Calculated properties

r²SCAN+rVV10 run on trigonal PbHfCl₆ in P3̄1c finished: valence-band separation Ev1 − Ev2 = 0.00 eV
DFT-r2SCAN run on monoclinic AgGe₂BO₆ in C2/c finished: valence-band separation Ev1 − Ev2 = 0.00 eV
DFT-r2SCAN run on orthorhombic Ag₅BiS₄ in Pmmn finished: valence-band separation Ev1 − Ev2 = 0.29 eV
DFT-r2SCAN run on orthorhombic KTeF₅ in Pbcm finished: valence-band separation Ev1 − Ev2 = 0.00 eV